| formula | symmetry | functional | volume [Å3/atom] |
|---|---|---|---|
| ordered Ca0.5Sr1.5Zn | #99 | PBEsol | 33.6 |